Compound & Symmetry & System & Theory & Result \\
\hline
monoclinic Zn3TeS2 & Cc, monoclinic & - & r²SCAN+rVV10 & minimum energy separation to the next conduction band for states near the CBM 0.78 eV; lightest principal electron mass 0.17 m0; maximum directional electron effective mass 0.18 m0; energy separation between the CBM and the opposite-spin conduction band edge 0.00 eV; vertical energy gap from the conduction band edge to the next band up 0.87 eV; minimum VB1–VB2 splitting over states near the VBM 0.08 eV \\
CeZnSbO & P4/nmm & - & r2SCAN & volume per atom 21.0 Å³ per atom \\
AgZnGaTe3 & C222 & (011) surface & r²SCAN+rVV10 & E_surf 0.39 J/m² \\
rhombohedral Ta2Mo2C3 & R-3m, rhombohedral & - & r2SCAN & mass per unit volume 11.86 g/cm3; energy relative to the most stable decomposition products 18 meV per atom; atomisation energy per atom 7.58 eV atom⁻¹; DOS at the Fermi level 0.30 per eV per atom \\